First-principles data

AgBO$_4$Ti (P6$_3$, hexagonal) by HSE -> calculated bandgap energy 4.17 eV